Computed values

Within hybrid DFT (HSE06), trigonal BaLa₂Co(101̄0) (space group P3̄m1, No. 164) (10.5 Å thin film) is found to have a calculated VBM–CBM gap of 0.00 eV. orthorhombic TaNiP(010) (space group Pnma, No. 62) (7.1 Å thin film) was studied in hybrid DFT (HSE06), where its calculated VBM–CBM gap equals 0.00 eV. Within vdW-DF3-opt1, tetragonal magnesium selenate(100) (space group I4̄, No. 82) (13.5 Å thin film) is found to have a calculated VBM–CBM gap of 3.37 eV. orthorhombic Pt₃ZnSb₂ (space group Cmcm, No. 63) was studied in HSE12+SOC, where its calculated VBM–CBM gap equals 0.00 eV. Within hybrid DFT (HSE06), orthorhombic Zr₂ZnAl(010) (space group Amm2, No. 38) (8.4 Å thin film) is found to have a calculated VBM–CBM gap of 0.00 eV. Within evGW@r²SCAN, orthorhombic Bi₂GeO₅ (space group Cmc2₁, No. 36) is found to have a calculated VBM–CBM gap of 4.01 eV. In the lab, Bi2GeO5 (orthorhombic, Cmc21) shows an optical gap of 3.35 eV (powder, nanostructure, from absorption edge near 370 nm, nanosheet microflowers, UV-vis diffuse reflectance). A (100)-oriented slab of HfVGa (slab thickness of about 9 Å, indexed in the ordered cell, Ga atoms nearest the surface replaced with Al) was studied in hybrid DFT (HSE06), where its calculated VBM–CBM gap equals 0.00 eV. Within HSE12s, orthorhombic Ir₂Ni₅Ga(110) (space group Fmmm, No. 69) (8.3 Å thin film) is found to have a calculated VBM–CBM gap of 0.00 eV. The (001) surface of SrPdIn (space group Pnma) (16.9 Å film) was studied in hybrid DFT (HSE06), where its calculated VBM–CBM gap equals 0.00 eV. Within HISS, tetragonal Y₃Rh₂Sn (space group P4/mmm, No. 123) is found to have a calculated VBM–CBM gap of 0.00 eV. Within r²SCAN+SOC, trigonal CaAu₂AgZn₂(112̄0) (space group P3̄m1, No. 164) (8.9 Å thin film) is found to have a calculated VBM–CBM gap of 0.00 eV. Within hybrid DFT (HSE06), monoclinic La₂NiPtO₆(010) (space group P2₁/c, No. 14) (8.5 Å thin film) is found to have a calculated VBM–CBM gap of 0.00 eV.